crystal	symmetry	case	functional	remark	result
La2Ni2Ga intermetallic	No. 65	(100) surface, 9.8 Å thick	GGA-PBEsol	-	DOS within ~0.2 eV of EF 0.817 states/eV per atom
V3W5	Im-3m	Nb substituting for W (next to 6 V and 2 W), 1 in 20	MS0	doubtful: it includes the strain energy of another functional's geometry	substitution energy E_sub 0.32 eV
NbAu2	I4/mmm	neutral Au-on-Nb antisite, 27-atom cell	r²SCAN	-	mean radial displacement of the defect's first coordination shell (positive outward) 0.018 Å; max. displacement of host atoms 0.030 Å
Al5N2PAs2	No. 44	-	SevenNet-l3i5 (machine-learned potential)	-	formation energy from the elements -0.62 eV atom⁻¹
IrRhZnAl intermetallic	No. 216	-	HSE	-	DOS within ~0.2 eV of EF 0.199 states/eV per atom; average electron speed at the Fermi level 11.42 10⁵ m/s
AuAlClBr3	-	sheet	r²SCAN	doubtful	ionization energy 6.95 eV
Ir2CoAl intermetallic	No. 156	(11-20) surface, 8.1 Å thick	DFT-LDA	-	DOS within ~0.2 eV of EF 1.208 states/eV per atom; spin polarisation of the electronic states near the Fermi level -16.41 %; maximum site-projected spin moment 1.171 μB
Zr4RuOs3Fe4Sn4	No. 215	-	HISS	-	atomic volume 15.7 A^3/atom
Ru3GeSi2	No. 123	-	PET-MAD-S 1.6 (machine-learned potential)	-	c44 102.0 GPa; ν_VRH 0.265; longitudinal wave velocity of the polycrystalline aggregate 6.384 km s⁻¹; aggregate shear-wave velocity VS 3.609 km s⁻¹; Debye temperature from elastic wave velocities 510.8 K
Cs4Cl3Br(100) slab	No. 139	10.5 Å thick	revTPSS	doubtful: it includes the strain energy of another functional's geometry	γ_surf 0.07 J/m^2
EuGa4 intermetallic	No. 139	(100) surface, 8.6 Å thick	GGA-PBEsol	-	WF 4.02 eV
Sc2ZnGa intermetallic	No. 225	(110) surface, 9.3 Å thick	N12	-	WF 3.55 eV